Calculated properties

compound	system	theory	remark	total cross section for ionization by electron impact at 200 eV [Å²]	total cross section for ionization by electron impact at 500 eV [Å²]	total cross section for ionization by electron impact at 1000 eV [Å²]
gaseous ReO3(OH)	name: hydroxotrioxorhenium	binary-encounter-Bethe (BEB) theory on G0W0 levels//ωB97X-D3(BJ)	not checked against measurements	9.24	5.84	3.65
gaseous CH2FCF3	name: 1,1,1,2-tetrafluoroethane	binary-encounter-Bethe (BEB) theory on G0W0 levels//ωB97X-D3(BJ)	not checked against measurements	7.69	5.09	3.24
gaseous NbF5(CO)	name: carbonylpentafluoroniobium	binary-encounter-Bethe (BEB) theory on G0W0 levels//ωB97X-D3(BJ)	not checked against measurements	11.3	7.46	4.76